Computed values

Zr2Ag2AlGa (P-6m2) / rev-vdW-DF2 / DOS near E_F (about ±0.4 eV): 0.654 states/eV per atom
WNi2Pd2 (Cm) / rMS-RPBEl / DOS near E_F (about ±0.4 eV): 0.894 states/eV per atom / ΔE_mix vs. I4/m WPd4 and I4/m WNi4: 48.86 meV/atom